the reaction cyclo[CCCH2CHCHCCHCH]* → cyclo[CCCHCHCCHCHCH]* + H* on Rh(111) by RPBE//rev-vdW-DF2 -> activation barrier from the adsorbed reactant 0.75 eV
reaction Ru(C2H5)Cp(CO)2* → Ru(CH3CH)Cp(CO)2* + H* on Ru(0001) precovered with 1.9 (Cp) per nm², periodic surface cell of 1.59 square nanometres by optB88-vdW//rev-vdW-DF2 (remark: the same calculation in rev-vdW-DF2 missed its lab check on clean surfaces' barriers) -> activation barrier from the adsorbed reactant 0.58 eV, energy of the transition state relative to the gas-phase reactant -2.12 eV, energy of the transition state less that on the clean surface, both relative to the gas 0.17 eV
the reaction CH3NHCH2CH* → CH3NHCH2C* + H* on Ni(111) by r2SCAN+rVV10//rev-vdW-DF2 (remark: the same calculation in rev-vdW-DF2 missed its lab check) -> activation barrier from the adsorbed reactant 0.50 eV
surface reaction cyclo[CH2CH2CH2CH2CH](ads) → cyclo[CH2CH2CH2CHCH](ads) + H(ads) on PtSi(011) (Si termination, b < a < c setting) by rev-vdW-DF2 (remark: this method missed its lab check) -> activation barrier from the adsorbed reactant 1.20 eV